Calculated properties

Al3Sc in Pm-3m, free-standing 0.71 nm thick (111) film, 3 atomic layers, with 3.5 Cl atoms/nm² adsorbed in an ordered layer on the top face, 300 K, current along [10-1]; PBEsol on rescaled r²SCAN geometries (remark: not checked against measurements); ballistic conductance per width (Fermi level shifted by -0.2 eV): 3.48 G₀/nm; ballistic conductance per width (Fermi level shifted by -0.1 eV): 2.58 G₀/nm; ballistic conductance per width (Fermi level shifted by +0.1 eV): 3.62 G₀/nm; ballistic conductance per width (Fermi level shifted by +0.2 eV): 3.33 G₀/nm
Au in Fm-3m, free-standing 2.38 nm thick (111) film, 10 atomic layers, 300 K, current along [1-21]; PBEsol + non-self-consistent spin-orbit coupling on rescaled r²SCAN geometries (remark: not checked against measurements); ballistic conductance per width (Fermi level shifted by -0.2 eV): 25.5 G₀/nm; ballistic conductance per width (Fermi level shifted by -0.1 eV): 25.7 G₀/nm; ballistic conductance per width (Fermi level shifted by +0.1 eV): 26.3 G₀/nm; ballistic conductance per width (Fermi level shifted by +0.2 eV): 26.7 G₀/nm
NiSi in Pnma, free-standing 1.17 nm thick (010) film, 7 atomic layers, with 3.5 O atoms/nm² adsorbed in an ordered layer on the top face, 300 K, current along [100]; DFT-r2SCAN (remark: not checked against measurements); ballistic conductance per width (Fermi level shifted by -0.2 eV): 6.10 G₀/nm; ballistic conductance per width (Fermi level shifted by -0.1 eV): 6.79 G₀/nm; ballistic conductance per width (Fermi level shifted by +0.1 eV): 7.57 G₀/nm; ballistic conductance per width (Fermi level shifted by +0.2 eV): 7.80 G₀/nm
NiAl in Pm-3m, free-standing 0.74 nm thick (111) film, 9 atomic layers, both faces Al-terminated, with 7.1 O atoms/nm² adsorbed in an ordered layer on the top face, 300 K, current along [1-21]; RPBE on rescaled r²SCAN geometries (remark: not checked against measurements); ballistic conductance per width (Fermi level shifted by -0.2 eV): 5.30 G₀/nm; ballistic conductance per width (Fermi level shifted by -0.1 eV): 4.86 G₀/nm; ballistic conductance per width (Fermi level shifted by +0.1 eV): 6.83 G₀/nm; ballistic conductance per width (Fermi level shifted by +0.2 eV): 6.26 G₀/nm
tetragonal TaAs in I4₁md, #109, freestanding 1.72 nm thick membrane with (100) surface orientation, made, 10 atomic layers, 300 K, current along [010]; RPBE on rescaled r²SCAN geometries (remark: not checked against measurements; very sensitive to the Fermi level); ballistic conductance per width: 2.74 G₀/nm; ballistic conductance per cross-sectional area: 0.122 ×10¹⁵ S/m²; ratio to the bulk's ballistic conductance per area: 3.01; ratio to the bulk's conductivity (at the same constant relaxation time): 1.64
cubic Rh in Fm3̄m, #225, freestanding 1.71 nm thick membrane with (100) surface orientation, made, 9 atomic layers, 300 K, current along [011]; PBEsol + non-self-consistent spin-orbit coupling on rescaled r²SCAN geometries (remark: not checked against measurements); ballistic conductance per width: 36.4 G₀/nm; ballistic conductance per cross-sectional area: 1.66 ×10¹⁵ S/m²; ratio to the bulk's ballistic conductance per area: 0.726; ratio to the bulk's conductivity (at the same constant relaxation time): 0.554
cubic Ag in Fm3̄m, #225, freestanding 1.42 nm thick membrane with (111) surface orientation, made, 6 atomic layers, 300 K, current along [1-21]; DFT-r2SCAN (remark: not checked against measurements); ballistic conductance per width: 15.8 G₀/nm; ballistic conductance per cross-sectional area: 0.859 ×10¹⁵ S/m²; ratio to the bulk's ballistic conductance per area: 0.990; ratio to the bulk's conductivity (at the same constant relaxation time): 0.965
hexagonal TaN in P6̄m2, #187, freestanding 2.16 nm thick membrane with (0001) surface orientation, made, 15 atomic layers, both faces Ta-terminated, 300 K, current along [1-100]; RPBE on rescaled r²SCAN geometries (remark: not checked against measurements; functionals differ widely on its moments); ballistic conductance per width (Fermi level shifted by -0.2 eV): 11.8 G₀/nm; ballistic conductance per width (Fermi level shifted by -0.1 eV): 10.9 G₀/nm; ballistic conductance per width (Fermi level shifted by +0.1 eV): 7.41 G₀/nm; ballistic conductance per width (Fermi level shifted by +0.2 eV): 5.79 G₀/nm
CoSi2 in Fm-3m, free-standing 1.74 nm thick (111) film, 17 atomic layers, both faces Si-terminated and cut 1.53 Å above the next Si layer, 300 K, current along [10-1]; RPBE on rescaled r²SCAN geometries (remark: not checked against measurements); ballistic conductance per width: 15.8 G₀/nm; ballistic conductance per cross-sectional area: 0.694 ×10¹⁵ S/m²; ratio to the bulk's ballistic conductance per area: 0.887; ratio to the bulk's conductivity (at the same constant relaxation time): 0.767
hexagonal Pd₂Si in P6̄2m, #189, freestanding 0.55 nm thick membrane with (0001) surface orientation, made, 3 atomic layers, both faces Pd/Si-terminated and cut 1.75 Å above the next Pd/Si layer, 300 K, current along [11-20]; RPBE on rescaled r²SCAN geometries (remark: not checked against measurements); ballistic conductance per width: 5.11 G₀/nm; ballistic conductance per cross-sectional area: 0.717 ×10¹⁵ S/m²; ratio to the bulk's ballistic conductance per area: 2.00; ratio to the bulk's conductivity (at the same constant relaxation time): 1.26
cubic Nb in Im3̄m, #229, freestanding 3.05 nm thick membrane with (110) surface orientation, made, 13 atomic layers, 300 K, current along [001]; RPBE on rescaled r²SCAN geometries (remark: not checked against measurements); ballistic conductance per width: 67.5 G₀/nm; ballistic conductance per cross-sectional area: 1.70 ×10¹⁵ S/m²; ratio to the bulk's ballistic conductance per area: 0.900; ratio to the bulk's conductivity (at the same constant relaxation time): 0.821
IrAl in Pm-3m, free-standing 1.06 nm thick (110) film, 5 atomic layers, with 7.9 F atoms/nm² adsorbed in an ordered layer on the top face, 300 K, current along [001]; PBEsol on rescaled r²SCAN geometries (remark: not checked against measurements); ballistic conductance per width (Fermi level shifted by -0.2 eV): 9.99 G₀/nm; ballistic conductance per width (Fermi level shifted by -0.1 eV): 9.73 G₀/nm; ballistic conductance per width (Fermi level shifted by +0.1 eV): 8.83 G₀/nm; ballistic conductance per width (Fermi level shifted by +0.2 eV): 7.80 G₀/nm
Al3Ti in I4/mmm, free-standing 0.23 nm thick (112) film, D022 structure, 1 atomic layer, 300 K, current along [1-10]; DFT-r2SCAN (remark: not checked against measurements; magnetic here, unlike the bulk, perhaps spuriously); ballistic conductance per width (Fermi level shifted by -0.2 eV): 2.22 G₀/nm; ballistic conductance per width (Fermi level shifted by -0.1 eV): 2.41 G₀/nm; ballistic conductance per width (Fermi level shifted by +0.1 eV): 2.60 G₀/nm; ballistic conductance per width (Fermi level shifted by +0.2 eV): 2.61 G₀/nm
cubic PtAl in P2₁3, #198, freestanding 2.19 nm thick membrane with (100) surface orientation, made, 18 atomic layers, both faces Al/Pt-terminated and cut 0.92 Å above the next Al/Pt layer, 300 K, current along the more conductive in-plane <100> axis; RPBE on rescaled r²SCAN geometries (remark: not checked against measurements); ballistic conductance per width: 5.89 G₀/nm; ballistic conductance per cross-sectional area: 0.205 ×10¹⁵ S/m²; ratio to the bulk's ballistic conductance per area: 0.885; ratio to the bulk's conductivity (at the same constant relaxation time): 0.931
cubic Ir in Fm3̄m, #225, freestanding 3.11 nm thick membrane with (111) surface orientation, made, 14 atomic layers, with 7.8 H atoms/nm² adsorbed in an ordered layer on the top face, 300 K, current along [1-21]; RPBE on rescaled r²SCAN geometries (remark: not checked against measurements); ballistic conductance per width (Fermi level shifted by -0.2 eV): 59.5 G₀/nm; ballistic conductance per width (Fermi level shifted by -0.1 eV): 59.6 G₀/nm; ballistic conductance per width (Fermi level shifted by +0.1 eV): 60.4 G₀/nm; ballistic conductance per width (Fermi level shifted by +0.2 eV): 60.1 G₀/nm
ZrN in Fm-3m, free-standing 1.72 nm thick (111) film, 13 atomic layers, both faces Zr-terminated, 300 K, current along [1-21]; PBEsol on rescaled r²SCAN geometries (remark: not checked against measurements; functionals differ widely on its moments; another spin state competes); ballistic conductance per width (Fermi level shifted by -0.2 eV): 15.7 G₀/nm; ballistic conductance per width (Fermi level shifted by -0.1 eV): 16.6 G₀/nm; ballistic conductance per width (Fermi level shifted by +0.1 eV): 17.6 G₀/nm; ballistic conductance per width (Fermi level shifted by +0.2 eV): 16.3 G₀/nm
cubic RuAl in Pm3̄m, #221, freestanding 1.9 nm thick membrane with (110) surface orientation, made, 9 atomic layers, with 7.9 F atoms/nm² adsorbed in an ordered layer on the top face, 300 K, current along [001]; RPBE on rescaled r²SCAN geometries (remark: not checked against measurements); ballistic conductance per width: 28.0 G₀/nm; ballistic conductance per cross-sectional area: 1.13 ×10¹⁵ S/m²; ratio to the bulk's ballistic conductance per area: 0.909; ratio to the bulk's conductivity (at the same constant relaxation time): 0.703
cubic Mo in Im3̄m, #229, freestanding 1.1 nm thick membrane with (100) surface orientation, made, 7 atomic layers, with 10.1 F atoms/nm² adsorbed in an ordered layer on the top face, 300 K, current along [011]; RPBE on rescaled r²SCAN geometries (remark: not checked against measurements); ballistic conductance per width: 11.7 G₀/nm; ballistic conductance per cross-sectional area: 0.818 ×10¹⁵ S/m²; ratio to the bulk's ballistic conductance per area: 0.700; ratio to the bulk's conductivity (at the same constant relaxation time): 0.349
RhSi in Pnma, free-standing 0.32 nm thick (001) film, 4 atomic layers, both faces Si-terminated and cut 0.93 Å above the next Rh layer, 300 K, current along [100]; RPBE on rescaled r²SCAN geometries (remark: not checked against measurements; the relaxation wasn't fully converged; functionals differ widely on its moments); ballistic conductance per width (Fermi level shifted by -0.2 eV): 2.75 G₀/nm; ballistic conductance per width (Fermi level shifted by -0.1 eV): 3.35 G₀/nm; ballistic conductance per width (Fermi level shifted by +0.1 eV): 4.05 G₀/nm; ballistic conductance per width (Fermi level shifted by +0.2 eV): 3.89 G₀/nm
cubic NiSi₂ in Fm3̄m, #225, freestanding 0.62 nm thick membrane with (111) surface orientation, made, 6 atomic layers, both faces Si-terminated and cut 0.78 Å above the next Ni layer, with 8 F atoms/nm² adsorbed in an ordered layer on the top face, 300 K, current along [1-21]; DFT-r2SCAN (remark: not checked against measurements); ballistic conductance per width (Fermi level shifted by -0.2 eV): 7.48 G₀/nm; ballistic conductance per width (Fermi level shifted by -0.1 eV): 6.92 G₀/nm; ballistic conductance per width (Fermi level shifted by +0.1 eV): 3.98 G₀/nm; ballistic conductance per width (Fermi level shifted by +0.2 eV): 3.50 G₀/nm
Os in P63/mmc, free-standing 0.41 nm thick (11-20) film, 3 atomic layers, 300 K, current along [1-100]; PBEsol + non-self-consistent spin-orbit coupling on rescaled r²SCAN geometries (remark: not checked against measurements; functionals differ widely on its moments); ballistic conductance per width: 4.19 G₀/nm; ballistic conductance per cross-sectional area: 0.793 ×10¹⁵ S/m²; ratio to the bulk's ballistic conductance per area: 0.726; ratio to the bulk's conductivity (at the same constant relaxation time): 0.245
cubic CoSi in P2₁3, #198, freestanding 1.75 nm thick membrane with (100) surface orientation, made, 32 atomic layers, both faces Co/Si-terminated and cut 0.87 Å above the next Co/Si layer, 300 K, current along the more conductive in-plane <100> axis; RPBE on rescaled r²SCAN geometries (remark: not checked against measurements; functionals differ widely on its moments); ballistic conductance per width: 5.06 G₀/nm; ballistic conductance per cross-sectional area: 0.220 ×10¹⁵ S/m²; ratio to the bulk's ballistic conductance per area: 2.92; ratio to the bulk's conductivity (at the same constant relaxation time): 2.57; share of the ballistic conductance in the majority spin channel: 59 %
TiSi2 in Fddd, free-standing 1.7 nm thick (001) film, with a the shortest axis and c the longest, 8 atomic layers, with 5.1 F atoms/nm² adsorbed in an ordered layer on the top face, 300 K, current along [100]; PBEsol on rescaled r²SCAN geometries (remark: not checked against measurements); ballistic conductance per width (Fermi level shifted by -0.2 eV): 12.0 G₀/nm; ballistic conductance per width (Fermi level shifted by -0.1 eV): 10.8 G₀/nm; ballistic conductance per width (Fermi level shifted by +0.1 eV): 9.88 G₀/nm; ballistic conductance per width (Fermi level shifted by +0.2 eV): 10.4 G₀/nm
tetragonal WSi₂ in I4/mmm, #139, freestanding 1.95 nm thick membrane with (001) surface orientation, made, 15 atomic layers, both faces Si-terminated and cut 1.29 Å above the next W layer, 300 K, current along [110]; RPBE on rescaled r²SCAN geometries (remark: not checked against measurements); ballistic conductance per width: 6.21 G₀/nm; ballistic conductance per cross-sectional area: 0.244 ×10¹⁵ S/m²; ratio to the bulk's ballistic conductance per area: 1.84; ratio to the bulk's conductivity (at the same constant relaxation time): 1.35